Computed values

| formula | symmetry | case | method | remark | result |
|---|---|---|---|---|---|
| Ga2S2Te | Cc | -3% uniaxial strain along [100] | r2SCAN | - | E$_{strained}$ − E$_{unstrained}$ 4.180 meV per atom; uniaxial stress σ (positive in tension) -1.757 GPa |
| orthorhombic CuGeO$_3$ | Pmma, #51 | biaxial ε$_∥$ = -0.5%, (001) plane | r2SCAN+rVV10 | not the ground state | magnetization M 0.20 μB/atom |
| LiSiNO | R3m, #160 | - | RPA@r2SCAN | - | E$_f$ -1.93 eV per atom |
| Mn-Pd-Ga compound MnPd$_2$Ga | Fm$\bar{3}$m, #225 | - | MACE-MPA-0 (machine-learned potential) | without LO-TO splitting | highest phonon wavenumber at q = 0 (without LO–TO splitting) 187 cm⁻¹ |
| CNH6F | R3m | +1.5% biaxial strain in the (0001) plane, other dimensions held | HSE06+D3 | - | calculated energy band gap 7.94 eV |
| Ge5C3 | I-42m | - | PET-OMat-S+D3(BJ) (machine-learned potential) | - | elastic stiffness c44 130.6 GPa; ν$_H$ 0.196; empirically predicted hardness H$_V$ 15.65 GPa; v$_L$ (polycrystal) 6.864 km s⁻¹; polycrystalline shear wave velocity 4.220 km s⁻¹; elastic-constant Debye temperature T$_D$ 572.0 K |
| Ca-Ag-In compound Ca$_3$AgIn$_2$ | P4/mmm, #123 | - | PBEsol | - | bulk modulus B$_0$ 40 GPa |
| ThCdNAs | R$\bar{3}$m, #166 | -1.5% axial strain in the [11$\bar{2}$0] direction | r2SCAN | - | lowest optical-branch frequency at the BZ center (negative for an imaginary mode) 61.40 cm⁻¹ |
| Cu-Ag-Zn compound Cu$_2$AgZn | P4/mmm, #123 | using the Pd$_2$AgZn cell parameters | MACE-MPA-0 (machine-learned potential) | without LO-TO splitting | highest phonon wavenumber at q = 0 (without LO–TO splitting) 151 cm⁻¹ |
| RbMoTeO$_6$ | P312, #149 | -1% axial strain in the [0001] direction | PBEsol | - | volume 16.8 Å³ per atom |
| Ni2Co3Pd | P-6m2 | - | HSE06 | doubtful: the run may have ended in a false, metastable or unconverged electronic or spin state | density of states within about 0.2 eV of the Fermi energy 0.558 states/eV per atom; spin polarisation near the Fermi level -59.35 %; maximum local spin moment 2.143 μ_B |
| EuOH | R$\bar{3}$m, #166 | biaxial ε$_∥$ = -3%, (0001) plane | PBEsol | - | strain perpendicular to the (0001) plane 2.169 % |
| Rb$_4$SnGe$_3$Sb$_2$Bi$_2$ | Cm, #8 | - | r2SCAN | - | Hill shear modulus 15.12 GPa; VRH Young's modulus 37.76 GPa; maximum zone-centre phonon frequency ω$_{max}$ of the modelled cell 205.2 cm⁻¹; formation energy referenced to the P3m1 phases of Rb$_2$Sn$_2$SbBi and Rb$_2$Ge$_2$SbBi 10.68 meV per atom; ν$_H$ 0.249; v$_L$ (polycrystal) 2.984 km s⁻¹ |
| NaPSe$_2$ | R$\bar{3}$m, #166 | - | HSE06 | - | density ρ 4.131 g/cc; mean nearest-neighbour distance 2.694 Å; unit-cell parameter a 3.767 Å; c 20.79 Å; mean P-site bond distance (CN = 6) 2.596 Å |
| lead tin telluride Pb$_3$SnTe$_4$ | R$\bar{3}$m, #166 | - | r2SCAN | doubtful | effective mass of electrons 0.15 m_0 |
| nickel zinc silicide NiZnSi | Pmmm, #47 | - | HSE06 | - | lowest optical-branch frequency at the BZ center (negative for an imaginary mode) 86.41 cm⁻¹ |
| CuAlSTe | I2$_1$2$_1$2$_1$, #24 | - | PET-OMAD-S (machine-learned potential) | - | Hill shear modulus 28.10 GPa; VRH Young's modulus 74.04 GPa; ν$_H$ 0.317; v$_L$ (polycrystal) 4.732 km s⁻¹; polycrystalline shear wave velocity 2.448 km s⁻¹; elastic-constant Debye temperature T$_D$ 290.5 K |
| Sn3S | R-3c | - | HSE12s+SOC | - | density of states within about 0.2 eV of the Fermi energy 0.452 states/eV per atom |
| Mg-Pd-Al compound MgPd$_2$Al | Fm$\bar{3}$m, #225 | - | r2SCAN+D3(BJ)-ATM | - | density of states within about 0.2 eV of the Fermi energy 0.355 states/eV per atom; mean Fermi velocity ⟨v$_F$⟩ 9.793 10⁵ m/s; ħω_p (directional average) 8.259 eV; direction-averaged resistivity scaling figure of merit (ρ$_{0λ}$) 7.694 10⁻¹⁶ Ω m² |
| K$_2$V$_2$Br$_5$Cl | Amm2, #38 | - | vdW-DF2 | not the ground state | volume 31.0 Å³ per atom |
| Al2TaC3 | P-3m1 | +2% biaxial strain in the (10-10) plane | PBEsol | - | lowest optical-branch frequency at the BZ center (negative for an imaginary mode) 40.83 cm⁻¹ |
| Mg5S4Te | I-4m2 | - | HSE06 | without LO-TO splitting | highest phonon wavenumber at q = 0 (without LO–TO splitting) 390 cm⁻¹ |
| copper chromium oxide CuCrO$_2$ | Cmcm, #63 | -3% axial strain in the [100] direction | optB86b-vdW+U+SOC | - | magnetization M 0.00 μB/atom |
| rubidium gold bromide Rb$_4$AuBr$_3$ | Cmmm, #65 | - | PBEsol | - | average high-frequency dielectric constant 2.862; directionally averaged long-wavelength refractive index 1.692 |